{"formula": "GaF3(01-12) at its sixfold site", "case": "reaction Ga* + 3 F* + CH3OH(g) → Ga vacancy + GaF2(OCH3)(g) + HF(g) at a top Ga atom (originally bonded to 6 F), 2.01 nm² cell", "xc": "HSE06-D3(BJ)//r2SCAN+rVV10", "remark": "r2SCAN+rVV10 missed its lab check on which materials etch", "ΔE_overall per atom removed [eV]": 4.31}
{"formula": "(001) facet of CuCl₂", "case": "reaction Cu* + 2 Cl* + CF3COOH(g) → Cu vacancy + CuCl(CF3COO)(g) + HCl(g) at a top Cu atom (originally bonded to 4 Cl), simulation cell with a 1.67 nm² cross-section parallel to the surface", "xc": "r2SCAN+rVV10", "remark": "this method missed its lab check on which materials etch; a lower magnetic state may exist", "ΔE_overall per atom removed [eV]": 3.67}
{"formula": "LiF(100)", "case": "reaction Li* + F* + DME(g) → Li vacancy + LiF(DME)(g) (DME = 1,2-dimethoxyethane) at a top Li atom (originally bonded to 5 F), 1.18 nm² cell", "xc": "ωB97M-V//r2SCAN+rVV10", "remark": "not checked against measurements", "ΔE_overall per atom removed [eV]": 2.85}
{"formula": "bulk MnCl2", "sg": "R-3m", "case": "etch reaction MnCl2(s) + 2 HCOOH(g) → Mn(HCOO)2(g) + 2 HCl(g)", "xc": "ωB97M-V//r2SCAN+rVV10", "remark": "only r2SCAN+rVV10 has a lab check's verdict", "ΔE_overall per atom removed [eV]": 2.76}
{"formula": "Sc₂O₃ in its bulk form", "sg": "Ia-3", "case": "etch reaction 1/2 Sc2O3(s) + 3 Hhfac(g) → Sc(hfac)3(g) + 1.5 H2O(g)", "xc": "r2SCAN+rVV10", "remark": "the last uptake includes an O atom's return to its site", "ΔE_overall per atom removed [eV]": -0.52}
{"formula": "(1̄11) facet of HfF₄", "case": "reaction Hf* + 4 F* + Zn(C2H5)2(g) → Hf vacancy + HfF3(C2H5)(g) + ZnF(C2H5)(g) at a top Hf atom (originally bonded to 6 F), simulation cell with a 1.78 nm² cross-section parallel to the surface", "xc": "r2SCAN+rVV10", "remark": "this method missed its lab check on which materials etch", "ΔE_overall per atom removed [eV]": 3.99}
{"formula": "fluorinated bixbyite In2O3(111), with 3.4 F per nm²", "case": "reaction In* + 3 F* + 3 H2O(g) → In vacancy + In(OH)3(g) + 3 HF(g) at a top In atom (originally bonded to 3 O and 3 F), 1.78 nm² cell", "xc": "HSE06-D3(BJ)//r2SCAN+rVV10", "remark": "r2SCAN+rVV10 missed its lab check on which materials etch", "ΔE_overall per atom removed [eV]": 6.97}
{"formula": "β-ZrF₄(100) slab", "case": "reaction Zr* + 4 F* + 3 CH3COOH(g) → Zr vacancy + ZrF(CH3COO)3(g) + 3 HF(g) at a top Zr atom (originally bonded to 6 F), simulation cell with a 1.54 nm² cross-section parallel to the surface", "xc": "HSE06-D3(BJ)//r2SCAN+rVV10", "remark": "r2SCAN+rVV10 missed its lab check on which materials etch", "ΔE_overall per atom removed [eV]": 3.40}